Calculated properties

harmonic transition-state theory on RPBE//rev-vdW-DF2 run on dissociation of adsorbed Si₂H₆ into adsorbed SiH₃SiH₂ and H on O-precovered Ru(0001) (11.8 O atoms per nm²), slab area 1.02 × 10⁻¹⁴ cm² per cell (remark: it may split as it lands; the reactant is unbound in this method, so this means little) finished: log10 of the forward rate constant in s⁻¹ (200 °C) = 10.6, log10 of the forward rate constant in s⁻¹ (300 °C) = 10.9, log10 of the forward rate constant in s⁻¹ (400 °C) = 11.1
harmonic transition-state theory on r2SCAN+rVV10//rev-vdW-DF2 run on bond scission of adsorbed IrF₃ that gives IrF₂* and F* on iridium (111) (remark: the same calculation in rev-vdW-DF2 missed its lab check on barriers) finished: log10 of the forward rate constant in s⁻¹ (200 °C) = 5.9, log10 of the forward rate constant in s⁻¹ (300 °C) = 7.2, log10 of the forward rate constant in s⁻¹ (400 °C) = 8.2, log10 of the backward rate constant in s⁻¹ (300 °C, per site at unit coverages) = 9.8
harmonic transition-state theory on optB88-vdW//rev-vdW-DF2 run on elementary step CH₃CH₂OH* + I* → CH₃CH₂O* + HI* on Mo(110) (remark: the same calculation in rev-vdW-DF2 missed its lab check on barriers) finished: log10 of the forward rate constant in s⁻¹ (200 °C, per site at unit coverages) = 1.7, log10 of the forward rate constant in s⁻¹ (300 °C, per site at unit coverages) = 3.6, log10 of the forward rate constant in s⁻¹ (400 °C, per site at unit coverages) = 5.0, log10 of the backward rate constant in s⁻¹ (300 °C, per site at unit coverages) = 9.5
harmonic transition-state theory on rev-vdW-DF2 run on reaction Rh(cod)(Cp)* + O* → Rh(cod)* + cyclo[CH(O)CHCHCHCH]* on Rh(111) precovered with 5.1 O per nm², 1.57 nm² cell, cod: 1,5-cyclooctadiene (remark: this method missed its lab check on clean surfaces' barriers; the path may rise further; only an estimate, as no saddle converged; may be too fast, as any rise to the separated fragments isn't counted) finished: log10 of the forward rate constant in s⁻¹ (200 °C, per site at unit coverages) = 0.0, log10 of the forward rate constant in s⁻¹ (300 °C, per site at unit coverages) = 2.2, log10 of the forward rate constant in s⁻¹ (400 °C, per site at unit coverages) = 3.7
harmonic transition-state theory on RPBE//rev-vdW-DF2 run on cleavage of bromine from surface-bound SiBr₂I₂, with SiBrI₂ and Br both staying adsorbed, on C54-TiSi₂(111) terminated by silicon (remark: the path may rise further; only an estimate, as no saddle converged; further bonds break past the saddle; the reactant is unbound in this method, so this means little) finished: log10 of the forward rate constant in s⁻¹ (200 °C) = 7.9, log10 of the forward rate constant in s⁻¹ (300 °C) = 8.8, log10 of the forward rate constant in s⁻¹ (400 °C) = 9.4